Calculated properties

* BeSeO (P213): HSE06 (remark: doubtful: the cell and its end members may not have kept one structure) energy of mixing from BeO2 and BeSe2 in the Pa-3 structure 214.8 meV/atom
* Pb₂Sb₂O₄ICl (Amm2): GGA-PBEsol mean electronic relative permittivity 6.550, long-wavelength refractive index (mean over directions) 2.559
* TiNbRu₃Al(010) surface (Amm2), 4.3 Å film: GGA-PBEsol work function 4.6 eV
* TaSnSe2 (P63/mmc), Hf substituting for Ta, 1 in 8: r²SCAN lattice constant a 3.458 Å, lattice constant c 18.43 Å, mean distance from the doped site to its 6 nearest neighbours 2.633 Å, change in volume per atom 1.230 %
* In5P3AsSb (Cm), neutral In vacancy (next to 2 As, 1 P and 1 Sb), 30-atom cell: r²SCAN net spin moment of the cell 1 μB, largest spin moment on one atom 0.172 μB
* Mg₂ZnS₂Se (Cmc2₁), bismuth dopant on a zinc site (Bi_Zn), 1 in 8: rMS-RPBEl net spin moment of the cell 1.001 μB, largest spin moment on one atom 0.334 μB
* Cd₃ZnTe₄ (Pmc2₁): PET-OMAD-S (machine-learned potential) shear modulus (Hill average) 15.14 GPa, Young's modulus (Hill average) 40.54 GPa, Poisson's ratio (Hill average) 0.339, longitudinal speed of sound in a polycrystal 3.268 km/s, transverse speed of sound in a polycrystal 1.613 km/s, elastic Debye temperature 168.8 K
* HfNi₂As₂ (P3̄m1), neutral arsenic-site vacancy (V_As), 30-atom cell: r²SCAN mean outward shift of the defect site's first shell of neighbours -0.436 Å, largest shift of a host atom 2.064 Å
* Nb₄ZnSi(101) surface (P4/mcc), 3.9 Å film: HSE12 density of states within about 0.2 eV of the Fermi level 0.387 states/eV per atom
* TiAu₃Zn₂(110) surface (P4/mmm), 4.3 Å film: WC work function 4.3 eV
* FeSc₂Si₂ (Immm): GGA-PBEsol density of states within about 0.4 eV of the Fermi level 0.703 states/eV per atom
* SrCa₂Zn₃(110) surface (P4/mmm), 7.8 Å film: HSE06 work function 3.0 eV